Simulation summary

r²SCAN+rVV10 gives a Cl atom (bonded to 3 Ru of the surface) of reacted BCl3 (split into BCl2 (on O and Ru) and Cl (on Ru)) on (2×2)-O/Ru(0001) (0.25 ML, hcp hollow) (adsorption density 0.99 nm⁻²) (remark: other products may be lower) a d_min(Cl_ads–Ru_surf) of 2.46 angstrom, a d_max(Cl–Ru) to the surface of 2.50 angstrom and a height relative to the topmost heavy atom of the surface before adsorption of 0.7 angstrom.